Calculated properties

insertion B(CH$_{3}$)$_{3}$(g) + SiF$_{2}$(g) → CH$_{3}$B(CH$_{3}$)SiF$_{2}$CH$_{3}$(g) by ωB97X-D3(BJ) -> net atomic charge of B in the product from Hirshfeld population analysis 0.11 e, net atomic charge of Si in the product from Hirshfeld population analysis 0.43 e